DFT results

the reaction CO2* → CO* + O* on Mo(110) precovered with 10.7 O per nm², 1.12 nm² cell by RPBE//rev-vdW-DF2 (remark: the layer has a lower arrangement that the search missed; any barrier to entering the layer is left out) → ETS relative to the gas-phase reactant 0.70 eV
reaction Ru(acac)3* → Ru(CH3C(O)CHC(CH2)O)(acac)2* + H* on Ru(0001) precovered with 3.8 NH per nm², 1.59 nm² cell, acac: acetylacetonate by RPBE//rev-vdW-DF2 (remark: any barrier to entering the layer is left out) → ETS relative to the gas-phase reactant 2.37 eV
dissociation of adsorbed C₂H₂ into 2 adsorbed CH on Rh(111) with 3.0 preadsorbed CHC per nm², 1.01 nm² of surface per periodic cell by optB88-vdW//rev-vdW-DF2 (remark: the same calculation in rev-vdW-DF2 missed its lab check on clean surfaces' barriers; any barrier to entering the layer is left out) → ETS relative to the gas-phase reactant -1.61 eV
reaction C2H2* → 2 CH* on Ir(111) precovered with 7.8 CH per nm², 1.03 nm² of surface per periodic cell by r²SCAN+rVV10//rev-vdW-DF2 (remark: the same calculation in rev-vdW-DF2 missed its lab check on clean surfaces' barriers; the barrier may be too high, as the path starts above the reactants' lowest state; any barrier to entering the layer is left out) → ETS relative to the gas-phase reactant -1.36 eV
reaction Si2H6* → 2 SiH3* on Si-terminated tetragonal MoSi2(112) precovered with 16.9 Si per nm², 1.24 nm² of surface per periodic cell by r²SCAN+rVV10//rev-vdW-DF2 (remark: the same calculation in rev-vdW-DF2 missed its lab check on clean surfaces' barriers; the layer has a lower arrangement that the search missed; the surface itself rearranges; counts from the reactant's rearranged layer) → ETS relative to the gas-phase reactant 0.41 eV, change in apparent activation energy relative to the clean surface, both measured from the gas phase 0.26 eV
SiH₂Cl₂* dissociation to SiHCl₂* + H* over Cl-precovered (10.3 nm⁻²), Si-terminated C54-TiSi₂(111), 1.36 nm² of surface per periodic cell by rev-vdW-DF2 (remark: this method missed its lab check on clean surfaces' barriers; the layer has a lower arrangement that the search missed; the surface itself rearranges; counts from the reactant's rearranged layer; the top may be too high, as its layer is in a higher form than the reactant's; may include a further rebuilding of the surface) → ETS relative to the gas-phase reactant 1.23 eV
transfer of one CH₃ group from adsorbed Al(Me-amd)(CH₃)₂ to the Al/Co-terminated CoAl(110) surface to leave adsorbed Al(Me-amd)(CH₃), Me-amd: N,N'-dimethylacetamidinate by rev-vdW-DF2 (remark: this method missed its lab check) → ETS relative to the gas-phase reactant -1.67 eV
reaction Cu(hfac)(vtms)* → Cu(vtms)* + hfac* on Al-terminated θ-CuAl2(001) precovered with 21.9 Cu per nm², 1.83 nm² cell, hfac: hexafluoroacetylacetonate, vtms: vinyltrimethylsilane, SiC5H12 by rev-vdW-DF2 (remark: this method missed its lab check on clean surfaces' barriers; the saddle has no imaginary mode on a rigid slab; the surface itself rearranges; counts from the reactant's rearranged layer; the layer is metastable) → ETS relative to the gas-phase reactant -2.02 eV